DFT results

1. amorphous oxide with a metal composition of In:Ga:Zn = 10:1:1, In atom (bonded to 5 O at 2.08 to 2.25 Å), pristine structure from quench run 5: HSE06 on r2SCAN geometries (remark: such values missed their lab check, which had only other elements; a learned potential made the glass) ¹¹⁵In quadrupolar coupling constant C_Q 319 MHz
2. hexagonal ZnO (P63mc) in which As substitutes for 1.39% of the Zn (dopant concentration 5.9×10²⁰ cm⁻³), periodic neutral dopants, r2SCAN lattice of the undoped material, dopant site symmetry m, SOC not included: DFT (r2SCAN) (remark: the same calculation in HSE06 missed its lab check; another form is close in energy, and other methods may prefer it) theoretical electron-induced band gap change in the pristine host (jellium model, equal carrier density) -0.012 eV, absorption-edge upshift ΔE (undoped host + jellium, same electron concentration n) 0.947 eV, optical effective mass of the undoped host with the same number of electrons added in a jellium background 0.395 m_e, Drude plasma frequency of the pristine host with the same electron concentration and a uniform compensating background 1.43 eV
3. zinc-blende GaAs in F4̄3m, #216, gallium on the arsenic site paired with arsenic-site silicon, lowest-energy configuration for each charge state: DFT (r2SCAN) (remark: the spin is unsure) lowest eigenvalue of the elastic dipole tensor in charge state 0 (positive for lattice expansion) -4.9 eV, median of the three elastic dipole tensor eigenvalues for the defect with charge 0 (positive when the crystal tends to expand) 2.0 eV, largest eigenvalue of the defect force-dipole tensor at charge 0 (positive when the defect expands the lattice) 7.4 eV
4. hydroxylated monoclinic HfO₂ (1̄11) facet with 2.3 terminal OH and 2.3 μ-OH groups per nm², surface O atom (bonded to 3 Hf, and to Zr of the adsorbate; 1.5 Å below the adsorbate-free surface's top heavy atom) beside the adsorbed product of the step O-H* + O-Zr(NMe2)3* → (O)2Zr(NMe2)2* + HNMe2 (earlier: Zr(NMe2)4 binds at O-H and loses NMe2 as HNMe2), surface coverage 0.76 nm⁻²: r2SCAN ΔSCF on r2SCAN+rVV10 geometries (remark: its lab check passed, but had no case like this; the product may have lower forms) O 1s core ionization energy (relative to the vacuum level of the surface with no adsorbate, calibrated using one experimental peak) 535.27 eV, O 1s core-level shift with respect to the substrate line 0.07 eV, O 1s CLS in the initial-state approximation, relative to the substrate peak 0.06 eV, final-state contribution to the O 1s core-level shift relative to the substrate peak 0.01 eV
5. beta-Si₃N₄ in P6₃/m, #176, nitrogen-site oxygen paired with oxygen at an interstitial site, on N bonded to 3 Si at 1.74 Å on average, magnetization 1 μB per cell at charge -2 and 0 μB per cell at charge -3: HISS (remark: one charge is never the lowest (negative U); one vibration describes it poorly; such values missed their lab check) Huang–Rhys S of the final charge state -2 after a vertical transition at the geometry of charge state -3 37, effective phonon energy at charge -2, -2/-3 configuration coordinate 52 meV, Huang–Rhys S of the final charge state -3 after a vertical transition at the geometry of charge state -2 41, effective phonon energy at charge -3, -2/-3 configuration coordinate 44 meV, emission linewidth at 0 K for hole capture by the -3 charge state 0.52 eV
6. the reaction iPr-amd* → CH3CH(CH3)NCCH3* + CH3CH(CH3)N* on Al-terminated NiAl(100), iPr-amd: N,N'-diisopropylacetamidinate: r2SCAN+rVV10//rev-vdW-DF2 (remark: the same calculation in rev-vdW-DF2 missed its lab check) activation energy (Ea) relative to the adsorbed reactant state 0.21 eV
7. amorphous GaZnO_x (Ga/Zn = 5/1), O atom (neighbours Ga at 1.78 Å (which has 4 O), Ga at 1.87 Å (5 O), Ga at 2.09 Å (6 O)), sample 7, generated by quenching, no defect introduced, smeared by 1 eV, energy axis anchored to the peak position measured for ZnO: r2SCAN with half a core hole (remark: not checked against measurements; a learned potential made the glass) X-ray absorption cross-section σ at O K-edge peak 1 of 2 1.04 Mb, O K-edge XAS intensity at the top of peak 2 of 2 (as a cross section) 1.01 Mb
8. adsorbate-free W (110) facet, Nb atom (in Cl2Nb; bonded to 2 Cl, and to 4 W of the surface) of reacted NbCl5 (split into Cl2Nb (on W) and 3 × Cl (on W)), surface coverage 0.88 nm⁻²: RPBE ΔSCF on r2SCAN+rVV10 geometries (remark: not checked against measurements; other products may be lower; less sure for a transition metal in a compound) EB(Nb 3d5/2) + Φ(adsorbate-free surface) − EB(Nb 3d5/2 of Nb bonded to 5 Cl in gas-phase NbCl₅) -6.25 eV
9. rhombohedral Bi₂Se₃ in R3̄m, #166, bismuth-site arsenic, atoms exchanged with reservoirs of the pure elements: r2SCAN+rVV10 with HSE06 band edges (remark: not checked against measurements) formation energy (EF = Eg/2) 0.91 eV, ground-state defect charge for EF − EV = Eg/2 0.00 e
10. low-density non-crystalline InGaZnO₄ (mass density 5.53 g/cm³), Zn atom (bonded to 4 O; to 5 O without the defect; 3.29 Å from the defect) at interstitial H (charge +1; as a hydroxyl; nearest metals Ga at 2.3 Å, Zn at 2.3 Å, Zn at 2.7 Å, Ga at 2.8 Å and In at 3.0 Å): DFT (r2SCAN) (remark: not checked against measurements; a learned potential made the glass; without the cell's charged background, about 0.2 eV higher per unit of positive charge; with the core hole its sign may differ) Zn 1s binding energy shift in the initial-state approximation, relative to the Zn mean in the pristine film 0.22 eV, initial-state ΔBE(Zn 1s) vs. the same atom without the defect 0.21 eV
11. Pt(111) (clean surface), ordered monolayer of the phosphonic acid C6H7O3P (R-PO(OH)2 → RPO3* + H2, R = phenyl), grafting density 4.28 molecules/nm², 2 per simulation cell: rev-vdW-DF2 mean molecule–substrate bond count 3 per molecule, mean O_ads–Pt_surf bond length 2.07 Å
12. Al(N(CH3)2)2(acac) adsorbed on Al-terminated Ni2Al3(10-11), acac: acetylacetonate: rev-vdW-DF2 shortest Al_ads–Al_surf distance 3.12 Å, shortest O–Al bond length between adsorbate and surface 1.91 Å, shortest C–Al bond length between adsorbate and surface 2.16 Å, shortest N–Al bond length between adsorbate and surface 2.06 Å, largest C-C bond length inside the adsorbate 1.52 Å, max. Al-O bond length (adsorbate) 1.86 Å
13. amorphous InZnO_x (In/Zn = 5/1), O atom (bonded to 2 In and 1 Zn; to 3 In without the defect; 1.56 Å from the defect) at interstitial H (charge -1; as a hydroxyl; nearest metals In at 2.6 Å, In at 2.7 Å, In at 2.7 Å, In at 3.0 Å and In at 3.1 Å): DFT (r2SCAN) (remark: not checked against measurements; a learned potential made the glass; it may ionize in a larger cell; metals trap two of the electrons, and in HSE06 such forms are almost never as stable as charge +1; includes a lasting rearrangement of the glass; without the cell's charged background, about 0.2 eV higher per unit of positive charge; with the core hole its sign may differ) O 1s binding energy shift in the initial-state approximation, relative to the O mean in the pristine film -0.43 eV, initial-state ΔBE(O 1s) vs. the same atom without the defect -0.21 eV
14. diamond(001) (2×1), H-covered apart from the site, reaction SiH3* → SiH2* + H* (decomposition of an adsorbed fragment; the group's H moves to a surface C atom that is bonded to its site) at the two atoms of one dimer (C-SiH3 and bare C), 1.01 nm² surface cell: rev-vdW-DF2//r2SCAN+rVV10 (remark: not checked against measurements) reaction energy -0.62 eV
15. SiO2 on Si(001), P on Si's site with added H (charge +2; 2.7 Å into the Si from the interface; nearest its centre are H at 2.0 Å, P at 2.0 Å and Si at 2.0 Å) in a stack: PBEsol on HSE06 geometries (remark: atoms' shifts narrowly missed their lab check; one small model of the interface) Si 2p ΔBE due to the defect (initial state, single atom, r = 2.0 Å from the defect centre) 1.49 eV, Si 2p ΔBE due to the defect (initial state, single atom, r = 2.2 Å from the defect centre) 1.51 eV, Si 2p ΔBE due to the defect (initial state, single atom, r = 2.6 Å from the defect centre) 1.20 eV, Si 2p ΔBE due to the defect (initial state, single atom, r = 2.8 Å from the defect centre) 0.77 eV, Si 2p ΔBE due to the defect (initial state, single atom, r = 2.9 Å from the defect centre) 1.48 eV, O 1s ΔBE due to the defect (initial state, single atom, r = 3.0 Å from the defect centre) 1.19 eV
16. Hf-O bond scission of HfF₃-OSi(OH)₃ by water in aqueous solution, as a cluster model of Hf silicate, hydrolyzed in pure water, 3 more waters included explicitly: ωB97M-V/SMD//B3LYP-D4 (remark: this method missed its lab check; includes the metal's uptake of water; the metal may hold too few waters; forms with a further bridge, which can be much lower, were left out) transition-state electronic energy for Hf–O bond cleavage relative to separated reactants -96.6 kJ mol⁻¹